Computed values

At the a mean-field microkinetic model on rev-vdW-DF2 (worse than guessing on published processes) level, thermal ALD of Ni2Si on Ni-terminated δ-Ni2Si(100) (axes b < a < c) from Ni(Me-amd)2, then SiHCl3, then H2 (doses: 10 Pa for 2 s then 100 Pa for 10 s then 100 Pa for 10 s, with 5 s purges, Me-amd: N,N'-dimethylacetamidinate) (remark: this model missed its lab check; growth from the precursor alone may be false; the precursor already loosens a ligand as it lands; the model has no sink for the precursor's carbon, so any that stays limits growth; by-products leave only because the model's crowding weakens their binding; unlimited, CVD-like growth from an endless supply of gas, off the film's composition, with solid C favoured) shows a net Ni gain per ALD cycle at a substrate temperature of 400 °C of 130000 atoms/nm² and a net Si gain per ALD cycle at a substrate temperature of 400 °C of 170 atoms/nm².

At the a mean-field microkinetic model on rev-vdW-DF2 (worse than guessing on published processes) level, the thermal ALD cycle NiCl2 → purge → Si3H8 → purge for NiSi2 on the Si-terminated (111) surface of NiSi2 (doses: 10 Pa for 2 s then 100 Pa for 10 s, with 5 s purges) (remark: this model missed its lab check; growth from the precursor alone may be false; some by-products' volatility is assumed; saturation is unsure, as dense layers rebuild the surface; self-limited growth, off the film's composition; growth may be false, as a reactant would probably just condense) shows a net Ni gain per ALD cycle at a substrate temperature of 100 °C of 1.2 atoms/nm² and a net Si gain per ALD cycle at a substrate temperature of 100 °C of 1.3 atoms/nm².

According to a mean-field microkinetic model on r²SCAN+rVV10//rev-vdW-DF2 (worse than guessing on published processes), thermal ALD of NiSi on Ni/Si-terminated NiSi(111) from Ni(CH2CHCH2)2, then Si3H8 (doses: 10 Pa for 2 s then 100 Pa for 10 s, with 5 s purges) (remark: this model missed its lab check; growth from the precursor alone may be false; the model has no sink for the precursor's carbon, so any that stays limits growth; no growth of NiSi, with solid C favoured; that may be false, as this functional puts deposition too far uphill) has a net Ni gain per ALD cycle at a substrate temperature of 100 °C of 0.00 atoms/nm² and a net Si gain per ALD cycle at a substrate temperature of 100 °C of 0.00 atoms/nm².